Task: estimate the r2SCAN+U+rVV10 result for Cs2VCl4F2 in C2/m.
Answer: absolute value of the nuclear quadrupole coupling constant of vanadium 0.377 MHz, maximum vanadium nuclear quadrupole resonance (NQR) frequency 0.079 MHz, zz component of the Cl electric-field-gradient tensor in its principal axis system 12.1 ×10²¹ V/m², asymmetry parameter of the electric field gradient at Cl 0.15, absolute value of the nuclear quadrupole coupling constant of chlorine 23.9 MHz and maximum chlorine nuclear quadrupole resonance (NQR) frequency 12.0 MHz

Task: estimate the r2SCAN result for Sc4Zr in I4/m.
Answer: absolute value of the nuclear quadrupole coupling constant of zirconium 5.49 MHz and maximum zirconium nuclear quadrupole resonance (NQR) frequency 1.65 MHz

Q: What does r2SCAN give for Y2Rh2ZnAl in Ibam?
A: The absolute value of the nuclear quadrupole coupling constant of zinc is 5.79 MHz, the maximum zinc nuclear quadrupole resonance (NQR) frequency is 1.53 MHz, the zz component of the Al electric-field-gradient tensor in its principal axis system is -1.27 ×10²¹ V/m², the asymmetry parameter of the electric field gradient at Al is 0.77, the absolute value of the nuclear quadrupole coupling constant of aluminum is 4.52 MHz and the maximum aluminum nuclear quadrupole resonance (NQR) frequency is 1.24 MHz.

Q: What does r2SCAN give for HfTi2Mn in Immm?
A: The absolute value of the nuclear quadrupole coupling constant of titanium is 19.4 MHz, the maximum titanium nuclear quadrupole resonance (NQR) frequency is 4.16 MHz, the zz component of the Mn electric-field-gradient tensor in its principal axis system is 3.82 ×10²¹ V/m², the asymmetry parameter of the electric field gradient at Mn is 0.29, the absolute value of the nuclear quadrupole coupling constant of manganese is 30.5 MHz and the maximum manganese nuclear quadrupole resonance (NQR) frequency is 8.99 MHz.